BiSbSe2Te [R3m] by PET-OMat-S+D3(BJ) (machine-learned potential) -> elastic constant C44 24.91 GPa, Poisson's ratio (Hill average) 0.271